Formula; Case; Method; Remark; Result
α-cristobalite SiO2(101) with 4.9 single Si-OH groups per nm²; "reaction O-Ge(OEt)3* + Sb(SiMe3)3 → O-Ge(OEt)2(Sb(SiMe3)2)* + SiMe3(OEt) (ligand swap with a co-reactant; following O-H* + Ge(OEt)4 → O-Ge(OEt)3* + EtOH; the grafted Ge is bonded to one O of the surface), in-plane supercell area 1.63 nm²"; RPBE//r2SCAN+rVV10; not checked against measurements; "adsorption energy prior to reaction, negative for binding 0.81 eV; net reaction energy including product desorption, from separated reactants to separated products -0.88 eV; overall reaction energy at the best site found, separated reactants to separated products -0.85 eV; energy of the adsorbed products relative to the separated reactants, before desorption -0.40 eV; desorption energy E_des (gaseous product) -0.47 eV"
H-terminated Si(111) (one H per surface Si atom); etch step (*Si)3SiBr + HCl(g) → (*Si)2SiBrCl + *SiH (HCl breaking the Si-Si back bond), A_cell = 1.15 nm²; r2SCAN+rVV10; not checked against measurements; "pre-reaction adsorption energy (negative = favorable) -0.19 eV; energy of reaction from isolated reactants to product at the most favorable site sampled 0.38 eV"